Computed values

gaseous Ni(OH)(iPr-amd), name: (N,N'-diisopropylacetamidinato)(hydroxo)nickel by G0W0@ωB97X-D3(BJ)//ωB97X-D3(BJ) (remark: not checked against measurements) → binding energy of occupied level 37, counted from the highest, with levels of like energy grouped 15.5 eV, binding energy of occupied level 38, counted from the highest, with levels of like energy grouped 16.3 eV, binding energy of occupied level 39, counted from the highest, with levels of like energy grouped 16.4 eV, binding energy of occupied level 40, counted from the highest, with levels of like energy grouped 16.9 eV, binding energy of occupied level 41, counted from the highest, with levels of like energy grouped 17.5 eV, binding energy of occupied level 42, counted from the highest, with levels of like energy grouped 18.9 eV